Computed values

Cs₂NaAmF₆ (No. 225) was studied in r2SCAN, where its distance to the next valence band of its spin equals 0.00 eV.

Within r2SCAN, K₄ReO₄ (No. 12) is found to have a distance to the next valence band of its spin of 2.02 eV.

Within r2SCAN+U, NiTh(PO4)2 (P-3m1) is found to have a distance to the next valence band of its spin of 0.01 eV.

Within r2SCAN+U, SrV2(PO4)2·2H2O (C2/m) is found to have a distance to the next valence band of its spin of 0.21 eV.

C₁₄H₈CuF₄O₅ (No. 2) was studied in r2SCAN+rVV10, where its distance to the next valence band of its spin equals 0.12 eV.

WBr₃Cl (No. 2) was studied in r2SCAN+U+rVV10, where its distance to the next valence band of its spin equals 0.19 eV.

Within r2SCAN+rVV10, Ba3UVS6 (R-3c) is found to have a distance to the next valence band of its spin of 0.00 eV.

Within r2SCAN+U+rVV10, RbBa2CrCl8 (P-1) is found to have a distance to the next valence band of its spin of 0.00 eV.